Calculated properties

formula; system; functional; remark; dissociation energy at 0 K [eV]
gas-phase dissociation In(CH2SiMe3)Cl2⁺ → In(CH2SiMe3)Cl⁺ + Cl; -; ωB97M-V//ωB97X-D3(BJ); not checked against measurements; 1.40
splitting of a free, rearranged SbH₂F⁺ ion into neutral SbH₂ and a singly charged fluorine cation; -; ωB97M-V//ωB97X-D3(BJ); not checked against measurements; 12.40
the gas-phase dissociation EtSH⁺ → CH3CH2S + H⁺; parent molecule: ethanethiol; ωB97M-V//ωB97X-D3(BJ); not checked against measurements; 7.95
gas-phase dissociation SnCl2(SMe2)⁺ → SnCl(SMe2) + Cl⁺; -; ωB97M-V//ωB97X-D3(BJ); not checked against measurements; 8.56
Zr(NH₂)₃⁺ formation via neutral loss of NH₂ from Zr(NH₂)₄⁺ in the gas phase; -; ωB97M-V//ωB97X-D3(BJ); not checked against measurements; 1.85
gas-phase dissociation FeCp(SiH3)(CO)⁻ → Fe(SiH3)(CO)⁻ + Cp; -; ωB97M-V//ωB97X-D3(BJ); "not checked against measurements; the double hybrid and the other functionals disagree; spin-contaminated"; 3.48
the gas-phase dissociation AlCl(NH2)2⁺ → AlCl(NH2) + NH2⁺; -; ωB97M-V//ωB97X-D3(BJ); not checked against measurements; 6.32
the gas-phase dissociation GaFBr2⁺ → GaBr2⁺ + F; -; ωB97M-V//ωB97X-D3(BJ); not checked against measurements; 2.05
SbO₂Br⁻(g) → SbO₂(g) + Br⁻(g); -; ωB97M-V//ωB97X-D3(BJ); not checked against measurements; 2.10
MoSCl⁺ → Cl⁺ + MoS in the gas phase; -; ωB97M-V//ωB97X-D3(BJ); not checked against measurements; 9.17
the gas-phase dissociation HfF3(OH)⁻ → HfF2(OH)⁻ + F; -; ωB97M-V//ωB97X-D3(BJ); not checked against measurements; 6.01
the gas-phase dissociation Ta(NMe2)3⁻ → Ta(NMe2)2⁻ + NMe2; -; ωB97M-V//ωB97X-D3(BJ); "not checked against measurements; the ion is at best metastable"; 3.43
gas-phase dissociation AuMe2(PMe3)⁺ → AuMe(PMe3)⁺ + CH3; -; ωB97M-V//ωB97X-D3(BJ); not checked against measurements; 2.10
gas-phase dissociation SiCl4(PMe3)⁻ → SiCl4⁻ + PMe3; -; ωB97M-V//ωB97X-D3(BJ); not checked against measurements; 0.15
gas-phase dissociation Se(tBu)Cl⁺ → Se(tBu) + Cl⁺; -; ωB97M-V//ωB97X-D3(BJ); not checked against measurements; 7.34
gas-phase dissociation HfCp2Me2⁻ → HfCpMe2 + Cp⁻; -; ωB97M-V//ωB97X-D3(BJ); "not checked against measurements; more diffuse functions might bind the anion more; the ion is at best metastable"; 2.61
gas-phase dissociation BHEt⁺ → BEt + H⁺; -; ωB97M-V//ωB97X-D3(BJ); not checked against measurements; 9.84
gas-phase dissociation GeCl3(NEtMe)⁻ → GeCl2(NEtMe)⁻ + Cl; -; ωB97M-V//ωB97X-D3(BJ); not checked against measurements; 2.10
SiCl₂(AsH₃)⁺ → Cl⁺ + SiCl(AsH₃) in the gas phase; -; ωB97M-V//ωB97X-D3(BJ); not checked against measurements; 9.31
gas-phase dissociation Ir(O2CH)3⁺ → Ir(O2CH)2 + O2CH⁺ (rearranged); -; ωB97M-V//ωB97X-D3(BJ); not checked against measurements; 2.03
CClBrI⁻(g) → CClI(g) + Br⁻(g); -; ωB97M-V//ωB97X-D3(BJ); not checked against measurements; 1.31
the gas-phase dissociation MeNHNH2⁺ → NHMe + NH2⁺; parent molecule: methylhydrazine; ωB97M-V//ωB97X-D3(BJ); not checked against measurements; 6.34
WO₂Br₂⁻(g) → WO₂Br(g) + Br⁻(g); -; ωB97M-V//ωB97X-D3(BJ); not checked against measurements; 3.03
the gas-phase dissociation Ru(acac)2(CO)2⁻ → Ru(acac)(CO)2 + acac⁻; acac: acetylacetonato; ωB97M-V//ωB97X-D3(BJ); not checked against measurements; 1.23
gas-phase dissociation RuCpH(CO)2⁺ → RuCpH(CO)⁺ + CO; -; ωB97M-V//ωB97X-D3(BJ); "not checked against measurements; far from the other functionals"; 1.82
gas-phase dissociation Sb(OEt)2⁻ → Sb(OEt)⁻ + OEt; -; ωB97M-V//ωB97X-D3(BJ); "not checked against measurements; a structure keeps a stray imaginary mode"; 2.88
the gas-phase dissociation SiCl(OH)2⁺ → SiCl(OH)⁺ + OH; -; ωB97M-V//ωB97X-D3(BJ); not checked against measurements; 5.67
dissociation of SnH₃Br⁻ into SnH₂Br⁻ and H in the gas phase; -; ωB97M-V//ωB97X-D3(BJ); not checked against measurements; 1.23
MoO(OH)⁻(g) → Mo(OH)(g) + O⁻(g); -; ωB97M-V//ωB97X-D3(BJ); "not checked against measurements; unsure, as CCSD(T) disagrees"; 6.10
gas-phase dissociation AlH2(NHtBu)⁺ → AlH2 + NHtBu⁺ (rearranged); -; ωB97M-V//ωB97X-D3(BJ); not checked against measurements; 1.01
the gas-phase dissociation GaF3(CO)⁻ → GaF2(CO) + F⁻; -; ωB97M-V//ωB97X-D3(BJ); not checked against measurements; 3.74
the gas-phase dissociation La(tBu)Cl2⁻ → LaCl2⁻ + tBu; -; ωB97M-V//ωB97X-D3(BJ); not checked against measurements; 2.24